Calculated properties

At the r²SCAN+U level, Ba4La8Zn3FeO20 [P-42m, No. 111] shows a density of 6.68 g/cm^3 and an energy relative to the most stable decomposition products of 7 meV/atom. According to r2SCAN, PaGeTe [I4/mmm, No. 139] has a density of 9.46 g/cm^3, an energy relative to the most stable decomposition products of -74 meV/atom, a cohesive energy of 5.02 eV per atom and a density of states at the Fermi level of 0.60 per eV per atom. According to r2SCAN, ThPdIn [P-62m, No. 189] has a density of 10.76 g/cm^3, an energy relative to the most stable decomposition products of -53 meV/atom, a cohesive energy of 4.96 eV per atom and a density of states at the Fermi level of 0.48 per eV per atom. According to r2SCAN, Mn2PtAg [P4/mmm] has a density of 11.05 g/cm^3, an energy relative to the most stable decomposition products of 39 meV/atom, a cohesive energy of 4.14 eV per atom and a density of states at the Fermi level of 0.16 per eV per atom. At the r2SCAN level, Ta4CrSi3 [I4/mcm] shows a density of 11.82 g/cm^3, an energy relative to the most stable decomposition products of 22 meV/atom, a cohesive energy of 6.72 eV per atom and a density of states at the Fermi level of 0.45 per eV per atom. At the r2SCAN level, UCo4B4 [P42/nmc, No. 137] shows a density of 9.78 g/cm^3, an energy relative to the most stable decomposition products of 18 meV/atom, a cohesive energy of 5.80 eV per atom and a density of states at the Fermi level of 0.46 per eV per atom. Experiment gives UCo4B4 (P42/nmc) a density of 9.39 g/cm³ (CeCo4B4 type, X-ray diffraction). At the r²SCAN+rVV10 level, Ba2CuO3 [Immm] shows a density of 6.37 g/cm^3, an energy relative to the most stable decomposition products of -36 meV/atom and a cohesive energy of 5.11 eV per atom. At the r2SCAN level, Li3Mn5Pt4Sn4 [P-43m] shows a density of 9.99 g/cm^3, an energy relative to the most stable decomposition products of 29 meV/atom, a cohesive energy of 4.07 eV per atom and a density of states at the Fermi level of 0.29 per eV per atom. At the r²SCAN+rVV10 level, K2Ba4C12H7 [P-3m1, No. 164] shows a density of 3.37 g/cm^3, a cohesive energy of 5.10 eV per atom and a density of states at the Fermi level of 0.183 per eV per atom. According to r²SCAN+rVV10, Al7Cr3Te14 [P-3, No. 147] has a density of 4.85 g/cm^3, an energy relative to the most stable decomposition products of 44 meV/atom, a cohesive energy of 3.48 eV per atom and a density of states at the Fermi level of 0.24 per eV per atom. At the r2SCAN level, Sr2B5O9(OH)·H2O [P1] shows a density of 3.23 g/cm^3, an energy relative to the most stable decomposition products of -3 meV/atom and a cohesive energy of 5.98 eV per atom. At the r²SCAN+rVV10 level, NaTlF4 [P4/mmm, No. 123] shows a density of 6.61 g/cm^3, an energy relative to the most stable decomposition products of -16 meV/atom and a cohesive energy of 3.59 eV per atom. According to r²SCAN+rVV10, InAlP2 [P-4m2] has a density of 3.71 g/cm^3, an energy relative to the most stable decomposition products of 14 meV/atom and a cohesive energy of 3.90 eV per atom. According to r²SCAN+rVV10, Li12Ag12Cu10Se3I32 [P2, No. 3] has a density of 4.72 g/cm^3, an energy relative to the most stable decomposition products of 79 meV/atom, a cohesive energy of 2.78 eV per atom and a density of states at the Fermi level of 0.18 per eV per atom. According to r²SCAN+U, Ba2V3O8 [Pba2, No. 32] has a density of 4.56 g/cm^3 and an energy relative to the most stable decomposition products of 117 meV/atom. At the r2SCAN level, Li2Zn3SnS6 [P-421m, No. 113] shows a density of 3.49 g/cm^3, an energy relative to the most stable decomposition products of 22 meV/atom and a cohesive energy of 3.39 eV per atom.